Calculated properties

## tungsten (space group Im-3m), molybdenum atoms randomly occupying tungsten lattice sites, 25.0 per 100 lattice sites
DFT-PBEsol results
typical distance from Mo to the nearest Mo: 2.72 Å
typical distance from Mo to the nearest W: 2.71 Å
typical distance from W to the nearest W: 2.71 Å